Simulation summary

PbSrTl₂I₆ in C2/m, no. 12 was studied in DFT-PBE (remark: doubtful: it includes the strain energy of another functional's geometry), where its mixing energy relative to TlPbI₃ and TlSrI₃ in the Cmcm structure equals 1.176 meV atom⁻¹.